PBE0 predicts that triclinic La₄RuSi₅O₁₈ (#1) has a calculated E_gap of 3.53 eV. r²SCAN+rVV10 predicts that orthorhombic UGeTe₄ (#36) has an energy cost of exfoliation per unit area (ΔE_exf) of 26.3 meV Å⁻² and an exfoliation energy per unit area without the van der Waals term of 10.43 meV Å⁻². r2SCAN predicts that orthorhombic Sc₃Ni₆Pb₅ (#71) has an elastic shear modulus of 27 GPa and a Young's modulus E of 75 GPa. r2SCAN predicts that hexagonal Ca₅Mg (#189) has an equilibrium crystal shape (ECS) elongation of 1.06, a flatness of the equilibrium crystal habit of 1, a largest {hkl} Wulff area fraction of 35 %, a weighted surface energy γ̄ (Wulff shape) of 0.52 J m⁻², a 5 nm particle formation energy of 0.165 eV/atom and a Wulff shape sphericity Ψ of 0.95.